Computed values

HSE06//r²SCAN+rVV10 run on tetragonal SrTiO₃(001) surface with TiO₂ termination, bare to begin with, plus 2.5 adsorbed HF per nm², reaction HF(g) → HF(surface, split or whole), 1.21 nm² cell (remark: not checked against measurements; a rebuilt layer, which a real surface needn't reach) finished: cumulative average reaction energy up to this coverage, starting from zero = -1.83 eV, average reaction energy from 0.8 per nm² to this coverage = -1.78 eV